Calculated properties

Crystal; Symmetry; Case; Method; Remark; Result
magnesium tin oxide MgSn3O4; Cmcm, no. 63; -; DFT (r2SCAN); doubtful: it includes the strain energy of another functional's geometry; formation energy -1.47 eV/atom
scandium germanide ScGe; Cmcm, no. 63; -; PET-OMAD-S (machine-learned potential); -; volume 18.5 Å³/atom
KGeP; P3m1, no. 156; -; r²SCAN-L; -; calculated smallest direct gap 1.016 eV
ordered Sc0.75Al0.25N; R-3m, no. 166; -1% biaxial strain in the (0001) plane; DFT-PBEsol; -; "lattice constant a 3.066 Å; lattice constant c 30.29 Å; density 4.403 g/cm³; mean distance to the nearest neighbour 2.162 Å; shortest distance from Sc to its first shell of neighbours 2.198 Å; longest distance from Sc to its first shell of neighbours 2.202 Å"